amorphous InGaZnO4 of low density (5.53 g/cm³), Ga atom (bonded to 4 O; 3.17 Å from the defect) at an O vacancy holding two H (charge 0; as two H on metals; the missing O was bonded to 2 In and 1 Zn; nearest metals In at 2.0 Å, Zn at 2.1 Å, In at 2.1 Å, Zn at 3.6 Å and Zn at 3.6 Å) by r2SCAN meta-GGA (remark: such values missed their lab check; a learned potential made the glass) -> ⁷¹Ga quadrupolar coupling constant C_Q 19.4 MHz, quadrupolar asymmetry parameter η$_{Q}$ 0.32